First-principles data

Crystal	Space group	System	Functional	Remark	Fermi contact term for ³⁵Cl [MHz]	Anisotropic ³⁵Cl hyperfine parameter b (A∥ = a + 2b) [MHz]
beta-Ga2O3	C2/m	Cl on O's site next to Mg on Ga's site, charge +1, spin 1/2, on the O site with 3 Ga at a mean 1.91 Å and the Ga site with 6 O at a mean 2.00 Å, about C1 symmetry, nucleus: Cl with 2 Ga at 2.24 to 2.40 Å and 1 Mg at 2.40 Å, part of the defect, 3.14 Å from the atom with the most spin	PBEsol on HSE06 geometries	the isotropic part lacks core polarization; in a test radical the isotropic part was over 25% off the all-electron value	-0.41	-0.48
m-zirconium dioxide	-	chlorine-magnesium pair (Cl_O–Mg_Zr), charge -2, spin 1/2, on the O site with 3 Zr at a mean 2.09 Å, about C1 symmetry, nucleus: Cl with 1 Mg at 2.35 Å and 2 Zr at 2.48 to 2.53 Å, part of the defect, 2.48 Å from the atom with the most spin	HSE06	the isotropic part lacks core polarization; in a test radical the isotropic part was over 25% off the all-electron value	-1.28	0.62